Calculated properties

* CuNi2O3 [C2/m]: r2SCAN+U+rVV10 site magnetic moment (max.) 1.65 μB, magnetization 0.00 T
* MgHg3As16 [P1], temperature: 600, carriers: electrons, doping: 19: DFT (r2SCAN) AMSET n-type PF_best/PF_worst at 600 K and the optimal doping for the best axis 1.1, zT_max (n-type, 600 K, assumed κ_lat) 0.69, deformation potential Ξ of the conduction band 1.2 eV, electronic contribution to the dielectric constant as entered in AMSET 14.3, static relative permittivity supplied to AMSET 19.3, effective energy of the polar optical phonons 9 meV